DFT results

Ca2MgPt4Sb3 (P-4m2) was studied in r²SCAN, where its average Bader volume per Ca atom equals 14.7 Å^3, its average Bader volume per Mg atom equals 6.3 Å^3, its average Bader volume per Pt atom equals 28.1 Å^3 and its average Bader volume per Sb atom equals 23.4 Å^3.

Within r2SCAN+rVV10, RbVS3 (Cmc21) is found to have an energy offset between the first and second valence bands of 0.17 eV.

AgNiCl4 (P2/m) was studied in HSE, where its maximum absolute local magnetic moment on Ni (atomic-sphere integration) equals 1.69 μB, its maximum absolute local magnetic moment on Ag (atomic-sphere integration) equals 0.42 μB and its maximum absolute local magnetic moment on Cl (atomic-sphere integration) equals 0.28 μB.

Within r2SCAN+rVV10, Sr3Ce2ZrP6 (C2/m) is found to have a hull distance of 6 meV/atom, an E_coh per atom of 4.96 eV atom⁻¹ and a mass density of 4.50 g/cm3.

CsMnScCl6 (P312) was studied in r2SCAN+U+rVV10, where its total magnetic moment per atom equals 0.56 μB/atom.

Within r²SCAN, MgRhPt3 (Cmcm) is found to have a mean net atomic charge of Mg from Bader analysis of 1.65 e, a mean net atomic charge of Rh from Bader analysis of -0.19 e and a mean net atomic charge of Pt from Bader analysis of -0.49 e.

cubic perovskite CsHgF3 was studied in r2SCAN with spin–orbit coupling, where its r2SCAN band gap with spin-orbit coupling equals 1.11 eV.

CaYCuSi3 (Fmmm) was studied in r²SCAN, where its elastic stiffness constant C44 equals 56.9 GPa, its elastic stiffness constant C55 equals 77.1 GPa and its elastic stiffness constant C66 equals 58.0 GPa.